Simulation summary

Task: estimate the GGA-PBEsol result for the band of the O-H stretch of OH bonded to Hf (one mode per cell) at the reacting site before the step O-H* + Ru(EtCp)(dmpd) → O-Ru(EtCp)* + Hdmpd (dmpd = 2,4-dimethylpentadienyl) on hydroxylated m-HfO₂(-111) surface (OH coverage: 2.3 nm⁻² terminal, 2.3 nm⁻² bridging) (lateral cell size 1.3 nm²) (remark: such values missed their lab check in r2SCAN+rVV10).
Answer: harmonic wavenumber 3704 cm-1

Q: What does HISS give for a near-interface O vacancy in HfO₂/SiO₂/strained Si₀.₇₅Ge₀.₂₅(001) (in-plane lattice constant of Si) (0.3 Å into the Si0.75Ge0.25 from interface 1, the upper (001) face of Si0.75Ge0.25 against SiO2, total charge 0, reaction: Si-Si + H2 → Si-H + H-Si) (remark: one path at one site in one model; not checked against measurements)?
A: The energy of the initial state relative to the neutral site alone and H2 in the gas is -0.24 eV, the energy of the transition state relative to the neutral site alone and H2 in the gas is 2.31 eV and the energy of the final state relative to the neutral site alone and H2 in the gas is 0.45 eV.

Q: What does RPBE give for a single gold adatom at the B-type step edge, with its triangular microfacet, on ruthenium (0001)?
A: The energy at the step's foot relative to the terrace is -0.329 eV.

Q: What does r²SCAN+rVV10 give for bare Rh(100) following sulfur adsorption, 7.0 × 10¹⁴ cm⁻² S added (lateral cell area of 1.15 nm²) (remark: from a provisional projection; its electronic state is in doubt; r2SCAN+rVV10's magnetism here may be an artefact)?
A: The mean S-Rh ICOHP (added S bonded to 4 Rh) is -2.78 eV and the mean S-Rh bond order ICOBI (added S bonded to 4 Rh) is 0.44.

Task: estimate the PBEsol ΔSCF on r²SCAN+rVV10 geometries result for a C atom (in a molecule with no bond to the surface; bonded to O and 2 C; one of 4 alike) of intact adsorbed Pd(acac)2 on α-cristobalite SiO₂(101) surface with 4.9 single silanol groups per nm² (surface coverage 0.61 nm⁻²) (remark: its lab check passed, but had no case like this).
Answer: core-level C 1s binding energy (from the vacuum level of the adsorbate-free surface, calibrated to one measured line) 292.59 eV

Q: What does r²SCAN on r²SCAN+rVV10 geometries give for a W atom (bonded to 6 C) of intact adsorbed W(CO)6 on (-111)-oriented monoclinic ZrO₂ after surface hydroxylation (4.5 × 10¹⁴ OH/cm² in bridging sites) (surface coverage 0.75 nm⁻²)?
A: The Bader charge of W (ground state) is 1.57 e, the Bader charge of W (with the core hole, counting its charge) is 1.31 e and the adsorbate's gain of Bader electrons with the core hole (which overstates the charge transfer) is 0.07.

Task: estimate the HSE06 hybrid DFT result for Sc on Hf's site in HfZrO4 [Pc] (polar orthorhombic phase, Hf and Zr in alternate (001) planes, charge +1, spin 1, about C1 symmetry, nucleus: Sc with 7 O at 2.08 to 2.25 Å, part of the defect, 2.15 Å from the atom with the most spin) (remark: transition-metal guests' couplings missed their lab check; a lower, rearranged state exists).
Answer: isotropic ⁴⁵Sc hyperfine coupling a -12.2 MHz and axial ⁴⁵Sc hyperfine coupling b (A∥ = a + 2b) 0.41 MHz

Q: What does r2SCAN meta-GGA give for a Ga atom (bonded to 4 O at 1.82 to 1.90 Å) (the lower in coupling of 2 such) in a-Ga₂O₃ (defect-free, melt-quenched sample 8) (remark: such values missed their lab check; a learned potential made the glass; the sign means little, as η is near 1)?
A: The quadrupole coupling C_Q of ⁷¹Ga is -16.4 MHz and the field-gradient asymmetry η is 0.93.

Q: What does binary-encounter-Bethe (BEB) theory on G0W0 levels//ωB97X-D3(BJ) give for gaseous Fe(CO)2(NO) (name: dicarbonyl(nitrosyl)iron) (remark: not checked against measurements; spin-contaminated)?
A: The peak total electron-impact ionization cross section is 13.4 Å² and the electron energy at the peak of the ionization cross section is 98 eV.

Task: estimate the optB86b-vdW on r²SCAN geometries result for dissolved Rh in Ni3Si [Pm-3m] (rich limits set by the pure elements or spontaneous vacancies, ignoring other compounds) (remark: not checked against measurements).
Answer: equilibrium activation energy of diffusion as an interstitial, from its most stable site (Ni-rich) 4.35 eV and equilibrium activation energy of diffusion as an interstitial, from its most stable site (Si-rich) 4.96 eV

Task: estimate the r2SCAN meta-GGA result for the point defect Sc_Zn in zinc-blende SZn [F-43m].
Answer: Bader charge of the Sc atom (defect charge +1) 1.85 e

Q: What does HSE06 on r²SCAN geometries give for an O atom (bonded to 4 Zn at 1.87 to 2.28 Å) in amorphous Ga-Zn oxide (Ga:Zn = 1:1) (defect-free, quenched sample 4) (remark: such values missed their lab check; a learned potential made the glass)?
A: The quadrupole coupling C_Q of ¹⁷O is -3.38 MHz.